HSE06 hybrid DFT predicts that titanium incorporated on the gallium sublattice (TiGa) in zinc blende GaP (charge 0, spin 1/2, about D2 symmetry, nucleus: P with 4 Ga at 2.36 Å, 5.95 Å from the atom with the most spin, mean of 4 alike) (remark: the isotropic part lacks core polarization) has an A_iso(³¹P) of 1.88 MHz and a dipolar ³¹P hyperfine coupling T (A∥ = A_iso + 2T) of 0.21 MHz.